Computed values

Formula; Symmetry; Functional; Remark; Energy of mixing from CaGe2O5 and MgGe2O5 in the P-1 structure [meV/atom]
CaMgGe4O10; P1; MACE-MPA-0 (machine-learned potential); doubtful; 14.22